First-principles data

The band of the bend of OH bonded to Si (mixed with the Si-O stretch of OH bonded to Si; the lower in wavenumber of 2 such; one mode per cell) at the reacting site after the step O-H* + SiMe3(NMe2) → O-SiMe2(NMe2)* + CH4 on amorphous SiO2 with 4.1 OH per nm² (1.5 nm² cell) was studied in rev-vdW-DF2 (remark: such values missed their lab check in r2SCAN+rVV10; one small patch, and a learned potential made the glass; the product may have lower forms), where its harmonic wavenumber equals 1055 cm-1.